## zinc hafnium tin nitride (Zn₂HfSnN₄) (space group P2₁)
r2SCAN meta-GGA results
enthalpy of formation: -0.59 eV/atom

## beta-GaO₂H
HSE06 with spin-orbit coupling where it matters results
CBM effective mass: 0.32 mₑ

## potassium copper zinc phosphide (KCuZnP₄) (space group F222)
HSE06 hybrid DFT results
volume: 19.4 A^3/atom

## thallium palladium telluride (TlPdTe) (space group Pnma)
r2SCAN meta-GGA results
volume: 26.8 A^3/atom